Simulation summary

compound	symmetry	case	theory	specific surface energy [J m⁻²]
LiMgCuAl	No. 216	(110) facet	r²SCAN	0.9